Calculated properties

Within r2SCAN+rVV10, a surface Si atom (bonded to 4 O, and to F of the adsorbate; 1.5 Å below the adsorbate-free surface's top heavy atom) beside intact adsorbed XeF2 on dried a-SiO₂ slab with a free OH coverage of 1.4 nm⁻² and strained Si exposed at the surface (coverage = 0.69/nm2) (remark: one small patch, and a learned potential made the glass; the surface is metastable, as it has a lower form; at best metastable, as a reacted form is lower) is found to have a smallest bonded Si–O distance of 1.71 angstrom, a maximum bond distance r_max(Si–O) of 1.73 angstrom and a Si–F(ads) bond length of 1.78 angstrom.